Calculated properties

With WC, we obtain for GaAl4N5 (I4/m, no. 87) a hole mass (harmonic mean over directions) of 0.592 m_e.